DFT results

## otherwise H-covered Si(001)-(2×1) with SB steps (nonrebonded), reaction SiH3CH3(g) → SiH2CH3* + H* (dissociative adsorption) at two neighbouring atoms of a step's edge (bare Si and bare Si), slab model with a 4.73 nm² lateral cell
RPBE//r²SCAN+rVV10 results
remark: not checked against measurements
precursor-state adsorption energy before reaction (negative = bound): 0.29 eV
product energy referenced to the separated reactants: -1.64 eV

## 4H-SiC(0001̄) with single-bilayer steps and hydrogen passivation everywhere but the reaction site, reaction H(g) + Cl* → HCl(g) (abstraction by a radical) at a surface Si atom at a step's edge, neighbouring Si site occupied by H, cell area 2.62 nm²
RPBE//r²SCAN+rVV10 results
remark: not checked against measurements
precursor-state adsorption energy before reaction (negative = bound): 0.09 eV
energy of the separated products relative to the separated reactants: -0.23 eV
E_rxn with the gaseous product still adsorbed, relative to the separated reactants: -0.17 eV
energy needed to release the adsorbed product into the gas phase: -0.06 eV

## Si₀.₅Ge₀.₅(100)-(2×1), with one Cl on each dimer atom, etch step Cl2(g) → Cl (held as an anion, near the surface but with no covalent bond to it) + Cl (on the site's own Si and its neighbour Ge), with the surface's Si-Ge parted (the first reaction of Cl2 near the Si-Ge back bond of (*Ge)(*GeCl)(*Si)SiCl), periodic surface cell, 1.22 nm² in area
r²SCAN+rVV10 results
remark: not checked against measurements; one random arrangement of the alloy
adsorption energy of the unreacted molecule (negative = exothermic): -0.21 eV
energy of reaction, separated reactants to product: -0.30 eV

## OH-functionalized amorphous SiO₂ at 4.1 OH/nm², etch step (*O)3SiF + Cl2(g) → (*O)2SiClF + *OCl (Cl2 breaking the Si-O back bond), reacting Si: initial d(Si-F) = 1.58 Å, d(Si-O) = 1.60, 1.61, 1.63 Å, 1.63 Å bond broken, 1.45 nm² supercell
HSE06-D3(BJ)//r²SCAN+rVV10 results
remark: not checked against measurements; one patch of a glass that a learned potential made; one site of one small amorphous model; the reference surface relaxed to a lower form; the surface is metastable, as it has a lower form
adsorption energy of the pre-reaction complex (negative if exothermic): -0.45 eV
relative energy of the product (separated reactants = 0): 0.63 eV
reaction energy ΔE at the best site identified (product minus isolated reactants): 0.05 eV

## hydroxylated monoclinic HfO2(-111), with 2.3 terminal OH and 2.3 bridging OH per nm², etch step *Hf + *OH + HBr(g) → *Hf-Br + H2O(g) (HBr turning OH into H2O), 1.31 nm² cell
rev-vdW-DF2//r²SCAN+rVV10 results
remark: not checked against measurements
adsorption energy of the unreacted molecule (negative = exothermic): -0.52 eV
ΔE (separated reactants → separated products): -0.42 eV
energy change from the separated reactants to the products as adsorbed, desorption not included: -1.50 eV
energy of the desorbed gaseous product relative to its adsorbed state: 1.08 eV

## (101̄0) face of AlN with one F adsorbed on each topmost Al site and one H on each topmost N site, etch step *AlF + HF(g) → *AlF-F + H (on 1 N) (HF splitting its H-F bond), simulation box with 0.93 nm² in-plane area
RPBE//r²SCAN+rVV10 results
remark: not checked against measurements
adsorption energy of the pre-reaction complex (negative if exothermic): -0.15 eV
relative energy of the product (separated reactants = 0): 0.70 eV

## H-terminated Ge(111) (one H per surface Ge atom), etch step (*Ge)SiHF2 + HF(g) → *GeH + SiHF3(g) (HF breaking the last Si-Ge back bond), simulation box with 1.25 nm² in-plane area
HSE06-D3(BJ)//r²SCAN+rVV10 with a ωB97M-V cluster correction results
remark: not checked against measurements
adsorption energy of the pre-reaction complex (negative if exothermic): -0.22 eV
ΔE_rxn with reactants and products at infinite separation: -1.24 eV
energy of reaction from infinitely separated reactants to surface-bound products prior to desorption: -1.44 eV
energy required to desorb the volatile reaction product: 0.20 eV

## (0001) surface of β-Si₃N₄ terminated by Cl (6.0 nm⁻²) and NH (6.0 nm⁻²), etch step (*N)2(*NH)SiCl + H2O(g) → (*N)2(*NH)Si(OH) + HCl(g) (H2O replacing Cl), simulation box with 1.50 nm² in-plane area
HSE06-D3(BJ)//r²SCAN+rVV10 with a ωB97M-V cluster correction results
remark: not checked against measurements
adsorption energy of the pre-reaction complex (negative if exothermic): -0.15 eV
ΔE_rxn with reactants and products at infinite separation: -0.17 eV
energy of reaction from infinitely separated reactants to surface-bound products prior to desorption: -0.47 eV
energy required to desorb the volatile reaction product: 0.30 eV